{"formula": "gas-phase protolysis Al(CH3CH(CH3)O)(CH3)2 + HCl → Al(CH3CH(CH3)O)(CH3)Cl + CH4", "xc": "CCSD(T)//ωB97X-D3(BJ)", "remark": "the same calculation in ωB97M-V missed its lab check on activation energies", "Δ‡H at 298 K (singlet PES, referenced to separated reactants) [kJ/mol]": 12.8}
{"formula": "wz-CoO(0001) with 5.7 bridging OH nm⁻², as a model of the native oxide on cobalt", "case": "reaction HfCl4 → HfCl4* (between the inhibitors) at a full inhibitor layer of aniline (bound by aniline + OH* → C6H6N* + H2O; 3.6 per nm²), 1.40 nm² surface unit cell", "xc": "r2SCAN+rVV10", "remark": "not checked against measurements", "energy of the adsorbed products relative to the separated reactants [eV]": -2.37}
{"formula": "dissociative electron attachment to gas-phase ClF5 yielding ClF4⁻ + F", "xc": "CCSD(T)//ωB97X-D3(BJ)", "remark": "not checked against measurements", "Eth (thermochemical, 0 K) [eV]": -3.70}
{"formula": "the reaction SiI2OCH3* → SiIOCH3* + I* on Si-terminated TaSi2(10-12)", "xc": "rev-vdW-DF2", "remark": "this method missed its lab check", "intrinsic activation energy of the surface step, from the adsorbed reactant [eV]": 0.24}
{"formula": "vacuum-separated HfO2 (110) slab containing 8 cation planes and constructed from the tetragonal structure (space group P42/nmc)", "case": "Miller indices based on a 3.6 × 3.6 × 5.2 Å unit cell, relaxed in-plane lattice constants, areas taken before relaxation, unpassivated", "xc": "r2SCAN+rVV10", "remark": "not checked against measurements", "layer-averaged bond length for cation layer 1 (layer 1 outermost, both faces averaged) [Å]": 2.045, "layer-averaged bond length for cation layer 2 (layer 1 outermost, both faces averaged) [Å]": 2.120, "layer-averaged bond length for cation layer 3 (layer 1 outermost, both faces averaged) [Å]": 2.148, "layer-averaged bond length for cation layer 4 (layer 1 outermost, both faces averaged) [Å]": 2.146}
{"formula": "GaCl3 on mono-H-terminated Si(100)-(2×1), both dimer atoms carrying one H each", "case": "associative (non-dissociative) adsorption at 0.85 nm⁻²", "xc": "r2SCAN+rVV10", "remark": "at best metastable, as a reacted form is lower in r2SCAN+rVV10", "total Bader charge summed over the adsorbate atoms, net of nuclear charge [e]": -0.14, "E_vac(after adsorption) − E_vac(before adsorption) [eV]": 0.66}
{"formula": "wurtzite aluminum nitride", "case": "Y on the Al site, uncharged defects, concentration 1×10^20 cm^-3", "xc": "r2SCAN + T-matrix and Boltzmann transport", "remark": "this method missed its lab check", "κ_lat perpendicular to c at 300 K [W m⁻¹ K⁻¹]": 134, "κL ∥ c at 300 K [W m⁻¹ K⁻¹]": 132}
{"formula": "H-covered GaN(0001)-2×2 with N adatoms", "case": "neutral Y atom on Ga's site, 1.05 nm² cell", "xc": "r2SCAN+rVV10", "mean length of the Y atom's bonds to the host (in the top atomic layer (a covered site)) [Å]": 2.20, "mean length of the Y atom's bonds to the host (in the top atomic layer (a site that bears an adatom)) [Å]": 2.27, "average bond distance ⟨r⟩ to the surrounding host atoms for Y in the third atomic plane [Å]": 2.27, "mean length of the Y atom's bonds to the host (in the fifth atomic layer) [Å]": 2.18}
{"formula": "oxygen interstitial defect in amorphous In-Ga-Zn oxide of metal composition In:Ga:Zn = 5:1:6", "case": "site with a peroxo group for q = 0, binding Ga (1.88 Å) and Zn (1.98 Å) through one O, and two Zn (1.98, 2.01 Å) through the other", "xc": "r²SCAN", "remark": "a learned potential made the glass; not checked against measurements, and a related check on crystals missed; a single hole may be bound too weakly; one site in one model; includes a lasting rearrangement of the glass", "(0/-1) defect level below the bottom of the conduction band [eV]": 0.36, "(-1/-2) defect level below the bottom of the conduction band [eV]": 0.74, "acceptor ionization energy (0/-1) [eV]": 0.61, "(-1/-2) defect level above the top of the valence band [eV]": 0.23}
{"formula": "RhAl", "sg": "Pm-3m", "case": "free-standing 1.46 nm diameter [100] nanowire, 38 atoms per repeat, as Al19Rh19, 300 K, current along the wire", "xc": "PBEsol on rescaled r2SCAN geometries", "remark": "not checked against measurements", "ballistic conductance Gb with EF shifted by -0.2 eV [G₀]": 14.0, "ballistic conductance Gb with EF shifted by -0.1 eV [G₀]": 11.7, "ballistic conductance Gb with EF shifted by +0.1 eV [G₀]": 11.2, "ballistic conductance Gb with EF shifted by +0.2 eV [G₀]": 10.5}
{"formula": "the aqueous cleavage of the In-P bond of In(OH)2(H2O)-PH2 (a cluster model of InP) by H2SO4", "case": "3 further explicit waters, etchant at 1 mol/L, its parts already together, a path on which the metal first binds the new group", "xc": "ωB97M-V/SMD//B3LYP-D4", "remark": "this method missed its lab check; includes the metal's uptake of water; the metal may hold too few waters", "Eel(reactant complex) − Eel(separated reactants) [kJ/mol]": -167.3, "electronic energy of transition state 1 (indium–oxygen bond formation) referenced to the infinitely separated reactants [kJ/mol]": -149.8, "electronic energy of INT1 (scissile bond intact, new group other than water bound to the metal) relative to the isolated reactants [kJ/mol]": -174.3, "second-step (2 H transfers) transition-state electronic energy relative to the reactants at infinite separation [kJ/mol]": -67.6, "second-intermediate electronic energy (bond not yet cleaved, incoming non-water group coordinated to the metal, zero at infinitely separated reactants) [kJ/mol]": -145.1, "electronic energy ΔE of the third TS (rupture of the In–P bond) measured from the isolated reactants [kJ/mol]": -110.8}
{"formula": "S substituting for Ti at the coincidence interface of C54 TiSi2(001) with Ru(0001)", "case": "substituting on the most compressed Ti site, one solute atom per 0.79 nm², matched at 1:3 surface cells, rotated by 29.9°, Ru strained by 2% and 1.4%, with a the shortest axis and c the longest", "xc": "r²SCAN", "remark": "not checked against measurements; an idealized interface, with no sites tried inside the Ru", "segregation energy from substitutional solution in the TiSi2 bulk (negative when the solute is bound) [eV]": -1.25}
{"formula": "bare Ge(100), with buckled dimers (p(2×2))", "case": "etch step COF2(g) → COF (on 1 Ge) + F (on 1 Ge) (COF2 breaking its C-F bond), 1.28 nm² cell", "xc": "RPBE//r2SCAN+rVV10", "remark": "not checked against measurements", "activation energy from the adsorbed state [eV]": 0.27, "TS energy relative to isolated reactants [eV]": 0.47, "ΔE‡_rev [eV]": 1.85, "overall reaction barrier, taken as the greatest climb from any state to one after it [eV]": 0.47}
{"formula": "monoclinic IGZO", "sg": "No. 10", "case": "Mg-O pair (Mg_Zn–O_i), Ga and Zn ordered in rows, charge +1, spin 1/2, about Cs symmetry, nucleus: In with 6 O at 2.08 to 2.24 Å, 2.23 Å from the atom with the most spin, mean of 2 alike", "xc": "HSE", "remark": "the isotropic part lacks core polarization", "¹¹⁵In isotropic hyperfine constant [MHz]": -25.9, "axial hyperfine parameter b for indium-115 (with A∥ = a + 2b) [MHz]": -0.75}
{"formula": "gas-phase protolysis Ir(EtCp)(cod) + HI → Ir(cod)I + EtCpH", "case": "EtCpH: 1-ethylcyclopentadiene, cod: 1,5-cyclooctadiene", "xc": "ωB97X-D3(BJ)", "ΔS‡(298 K, 1 bar) relative to separated reactants on the singlet surface [J/(mol K)]": -153.8, "vibrational zero-point component of Δ‡H on the singlet PES referenced to the separated reactants [kJ/mol]": 10.1}
{"formula": "pseudomorphic Al0.25Ga0.75As on GaAs(001)", "case": "Ga atom (bonded to 4 As at 2.45 Å; 2.1 Å into the GaAs from the interface) in a stack", "xc": "r2SCAN ΔSCF on HSE06 geometries", "remark": "atoms' shifts narrowly missed their lab check; one small model of the interface; the alloy is an ordered stand-in", "Ga 2p XPS peak shift toward higher binding energy from the average position inside the GaAs [eV]": 0.00}
{"formula": "cubic rhodium metal", "sg": "No. 225", "case": "exchange of a solute Ru atom with a neighboring Rh vacancy, hop length 2.69 Å, hop vector (0, 0.5, 0.5) in units of the lattice vectors a, b, c", "xc": "PBEsol + a wind-force scattering model", "remark": "the same calculation in r2SCAN missed its lab check; not relaxed in its magnetic state; its sign is often wrong in transition metals", "electron-wind coefficient K = Z*_wind ρ for current along the jump (negative for a push along the electron flow) [micro-ohm cm]": 57}
{"formula": "amorphous In-Ga-Zn-O (In:Ga:Zn = 1:1:4)", "case": "In atom (bonded to 5 O at 2.10 to 2.31 Å), no defects, quench #3", "xc": "r²SCAN", "remark": "such values missed their lab check, which had only other elements; a learned potential made the glass", "¹¹⁵In NQCC (C_Q) [MHz]": -124, "electric field gradient asymmetry parameter": 0.74}
{"formula": "monolayer MoS2, with one top S in 16 missing", "case": "etch step HCl(g) → Cl (on 1 Mo) + H (on 2 Mo) (HCl splitting its H-Cl bond, starting over Mo and S), surface unit cell of 1.40 nm²", "xc": "rev-vdW-DF2//r2SCAN+rVV10", "remark": "not checked against measurements", "activation energy from the adsorbed state [eV]": 0.64, "transition state energy with respect to the separated reactants [eV]": 0.41, "backward reaction barrier [eV]": 0.52, "overall activation barrier (maximum energy increase from any state to a subsequent one) [eV]": 0.64}
{"formula": "cyclo[CH2CH2CH2CH2CH2CH]* + * → cyclo[CH2CH2CH2CH2CHCH]* + H* over Co(0001)", "xc": "r2SCAN+rVV10//rev-vdW-DF2", "remark": "not checked against measurements", "reaction energy with each species adsorbed separately [eV]": -0.49}
{"formula": "a 3-atom Ir cluster on bare RuO2(110)", "case": "lowest flat-lying form", "xc": "GGA-PBEsol", "remark": "the slab's magnetism may be an artefact", "shortest Ir-Ir distance in the cluster [Å]": 2.31, "min. distance to a surface oxygen atom [Å]": 1.91, "sum of the Bader charges of the cluster atoms [e]": 1.02, "net spin magnetization of the cluster by Hirshfeld partitioning [Bohr magnetons]": 0.5, "adhesion energy of the cluster to the support, without cluster relaxation energy (positive = attractive) [eV]": 8.25}
{"formula": "α-cristobalite SiO2(101) surface with 4.9 single silanol groups per nm²", "case": "C atom (in C4H10Al; bonded to 3 H and C; 2.7 Å above the adsorbate-free surface's top heavy atom) of the adsorbed product of the step O-H* + AlEt3 → O-AlEt2* + C2H6, θ = 0.61 nm⁻²", "xc": "r2SCAN on r2SCAN+rVV10 geometries", "remark": "the product may have lower forms", "ground-state q_Bader(C) [e]": 0.01, "q_Bader(C) with the core hole (hole charge included) [e]": -1.07, "increase in the adsorbate's Bader electron population with the core hole (an overestimate of the charge transfer)": 0.06}
{"formula": "isolated neutral Cr–Fe atom pair", "case": "lowest-energy state found, μ > 0 for Fe(δ+) polarity", "xc": "scalar-relativistic r2SCAN", "electric dipole moment μ(r = 0.2 Å) [D]": 0.98, "electric dipole moment μ(r = 0.25 Å) [D]": 0.31, "electric dipole moment μ(r = 0.3 Å) [D]": 0.29, "electric dipole moment μ(r = 0.35 Å) [D]": 0.60, "electric dipole moment μ(r = 0.4 Å) [D]": 0.09, "electric dipole moment μ(r = 0.45 Å) [D]": -3.46}
{"formula": "loss of one H atom from adsorbed NH3 to the Mo(110) surface, leaving NH2* and H*, at a CH2CHCH2 precoverage of 2.7 per nm²", "case": "1.12 nm² surface supercell", "xc": "harmonic transition-state theory on r2SCAN+rVV10//rev-vdW-DF2", "remark": "the same calculation in rev-vdW-DF2 missed its lab check on clean surfaces' barriers; the barrier may be too high, as the path starts above the reactants' lowest state; any barrier to entering the layer is left out", "base-10 logarithm of the reaction probability per incident gas molecule at 300 °C, if not blocked by the layer": -1.8}